Within SCAN+rVV10, Ca3Au4Sn [R-3m] is found to have a density of states within about 0.4 eV of the Fermi energy of 0.372 states/eV per atom.
Co2Pt2PdNi intermetallic [P4mm] was studied in optB88-vdW (remark: doubtful: it includes the strain energy of another functional's geometry), where its enthalpy of formation equals -0.01 eV/atom.
Neutral Pt on the Ge site (7-fold site) in palladium nickel platinum germanide PdNi5PtGe4 [P3m1] (33-atom cell) was studied in r2SCAN, where its mean outward NN displacement Δr around the defect equals 0.141 Å and its max. displacement of host atoms equals 0.262 Å.
Fe6CoPd5 [Immm] was studied in EAM (force field), where its bulk modulus K equals 170 GPa.
Within LDA, the (110) facet of calcium yttrium selenide CaY2Se4 [Imma] (11.6 Å film) (remark: doubtful: it includes the strain energy of another functional's geometry) is found to have a surface formation energy of 0.55 J m⁻².
Mo replacing Fe (next to 12 Ni) in MnFe3Ni8 intermetallic [F222] (1 in 9) was studied in PBEsol, where its density of states within about 0.4 eV of the Fermi energy equals 1.098 states/eV per atom, its degree of spin polarisation around EF equals -23.71 %, its net μ_spin per cell equals 41.63 Bohr magnetons and its largest local magnetic moment (spin contribution) equals 2.805 Bohr magnetons.
Within N12-SX, the magnesium cadmium hafnium nitride MgCd2Hf3N6 [P31m] is found to have a me* of 0.34 mₑ.
Within PET-OMat-S (machine-learned potential), neutral Te on the Ag site (site 2 of 2) in ZrAg2Rb2Se2Te2 [C2] (36-atom cell, from the pure elements) is found to have an E_f of 1.40 eV.
Within PBEsol, Si replacing C in orthorhombic W2C (1 in 8) is found to have a substitutional energy of 3.66 eV.
Within PBEsol+U, AlCuPdY3Mg3 [P3] is found to have a density of states within about 0.4 eV of the Fermi energy of 0.752 states/eV per atom.
Within LDA, the zirconium cobalt germanide ZrCoGe [P4/nmm] (remark: doubtful: it includes the strain energy of another functional's geometry) is found to have an enthalpy of formation of -0.78 eV/atom.
SnAgFrCl4F2 [C2] was studied in HSE06 (remark: doubtful: two programs disagree under PBEsol), where its unit-cell parameter b equals 12.39 Å.
Within HISS, a film with its surfaces parallel to the (10-10) planes of ScZr2Zn6 intermetallic (about 13 Å thick ({11-20} on the underlying hexagonal axes), with Mg for the outermost Zn) is found to have a computed band gap of 0.00 eV.
The (10-10) surface of Ti3MoAl2 [P-3m1] (11.6 Å film) was studied in r2SCAN+rVV10, where its vacuum work function equals 4.05 eV.
The (11-20) surface of InGa4PSb4 [R3m] (6.4 Å film) was studied in PBEsol, where its E_vac − E_VBM equals 4.76 eV.
Within rev-vdW-DF2, Sb replacing Te (site 5 of 6) in Mo3WS2Te6 [P3m1] (1 in 18) is found to have a unit cell dimension a of 3.444 Å, a c of 27.08 Å, an average distance from the dopant site to its 3 nearest neighbors of 2.795 Å and a relative variation of the volume per atom of -0.270 %.